Simulation summary

| crystal | space group | system | functional | remark | result |
|---|---|---|---|---|---|
| α-quartz SiO2 | P3221 | Sb on Si's site, net spin 1 μB at charge 0 and 0 μB at charge -1, in a metastable form at charge 0 | DD-r2SCAN | such values missed their lab check | vertical PL energy, conduction band electron captured by the defect at q = 0 2.99 eV; vertical electron photoionization energy of the defect in charge state -1 6.18 eV; vertical transition energy for radiative hole capture, initial charge state -1 4.40 eV; vertical optical ionization energy, hole to the valence band, initial charge state 0 7.59 eV |
| gaseous SnClBr2 | - | name: dibromochlorotin | ωB97M-V//ωB97X-D3(BJ) | - | proportion of Br 4p character in the vertically ionised molecular orbital 34 %; proportion of Sn 5s character in the vertically ionised molecular orbital 26 %; proportion of Sn 5p character in the vertically ionised molecular orbital 24 %; proportion of Cl 3p character in the vertically ionised molecular orbital 13 %; RMS radius of the vertically ionized orbital 2.2 Å |